First-principles data

formula	symmetry	system	theory	remark	result
tetragonal CaCu9Cd2	P4/mbm	after r2SCAN structural relaxation	PBEsol + Boltzmann transport with a constant relaxation time	the same calculation in r2SCAN missed its lab check on Hall coefficients for a constant mean free path	ordinary low-field Hall coefficient R_H for B ∥ a at 295 K (negative for electrons) -1.07 ×10⁻¹⁰ m³/C; low-field ordinary Hall coefficient R_H at 295 K for B ∥ c -1.81 ×10⁻¹⁰ m³/C; 295 K ordinary Hall coeff. (low field, avg. over directions, − for electrons, + for holes) -1.32 ×10⁻¹⁰ m³/C
orthorhombic YPtGe2	Immm	crystal structure from r²SCAN, cell edges a, b, c in order of increasing length	r2SCAN+SOC + Boltzmann transport with a constant relaxation time	the same calculation in r2SCAN missed its lab check on Hall coefficients for a constant mean free path; so anisotropic that a polycrystal's value can lie far from the mean	ordinary low-field Hall coefficient R_H for B ∥ a at 295 K (negative for electrons) 14.7 ×10⁻¹⁰ m³/C; ordinary R_H (B ∥ b, B → 0, 295 K) 5.16 ×10⁻¹⁰ m³/C; low-field ordinary Hall coefficient R_H at 295 K for B ∥ c 7.37 ×10⁻¹⁰ m³/C; 295 K ordinary Hall coeff. (low field, avg. over directions, − for electrons, + for holes) 9.08 ×10⁻¹⁰ m³/C